Computed values

PBEsol+DMFT run on FeCo3Pt intermetallic in #11, (010) facet, 3.6 Å film finished: theoretical band gap = 0.00 eV
hybrid DFT (HSE06) run on RbKNaSb in P-3m1, (10-10) surface, 14.6 Å film (remark: doubtful: the gap is so narrow that the bands may be crossed or inverted) finished: theoretical band gap = 0.07 eV
hybrid DFT (HSE06) run on uranium tungsten nitride (UWN4) in #123 finished: theoretical band gap = 0.00 eV
DFT (PBEsol) run on GeMn3Si in #166 finished: theoretical band gap = 0.00 eV
DFT (r2SCAN) run on Ta2CrFe2Ru intermetallic in #12 finished: theoretical band gap = 0.00 eV
hybrid DFT (HSE06) run on epsilon-Fe2N-type CW2 finished: theoretical band gap = 0.00 eV; vs expt.: CW2 (orthorhombic, Pbcn): band gap 0 eV (metallic, no gap)
OFR2 run on Ni9HfTi8 intermetallic in #157 finished: theoretical band gap = 0.00 eV
HSE12 run on ordered CsAl0.5Ga0.5C2O6 in #2 finished: theoretical band gap = 6.71 eV
DFT (LDA) run on ordered LiAl0.75Ga0.25Se2 in #119 finished: theoretical band gap = 1.40 eV
DFT (r2SCAN) run on Fe5Rh intermetallic in #12, (100) facet, 8.6 Å film finished: theoretical band gap = 0.00 eV
hybrid DFT (HSE06) run on BaBi3 intermetallic in #12 finished: theoretical band gap = 0.00 eV
hybrid DFT (HSE06) run on Cd4SnSe5 in I4/mmm, (100) surface, 4.0 Å film finished: theoretical band gap = 2.06 eV